Calculated properties

[DFT (r2SCAN)] BiLaCaBaO6 (P-1): shear modulus = 44.3 GPa, Young's modulus E = 118 GPa, Poisson's ratio (μ) = 0.33, volumetric mass density = 6.43 g/cm^3, bulk modulus B = 114 GPa, elastic anisotropy index Aᵁ = 0.62
[r2SCAN+U] SrNi2V2O8 (R-3): shear modulus = 45.3 GPa, Young's modulus E = 115 GPa, Poisson's ratio (μ) = 0.27, volumetric mass density = 4.66 g/cm^3, bulk modulus B = 76.8 GPa, elastic anisotropy index Aᵁ = 0.65
[DFT (r2SCAN)] BaI2·2H2O (C2/c): shear modulus = 10.9 GPa, Young's modulus E = 28.5 GPa, Poisson's ratio (μ) = 0.30, volumetric mass density = 4.18 g/cm^3, bulk modulus B = 23.7 GPa, elastic anisotropy index Aᵁ = 0.88 [experiment: density = 4.205 g/cm³]
[DFT (r2SCAN)] HoB2 (P6/mmm): shear modulus = 165 GPa, Young's modulus E = 376 GPa, Poisson's ratio (μ) = 0.14, volumetric mass density = 8.69 g/cm^3, bulk modulus B = 175 GPa, elastic anisotropy index Aᵁ = 0.03 [experiment: density = 8.72 g/cm³ (hexagonal, theoretical density)]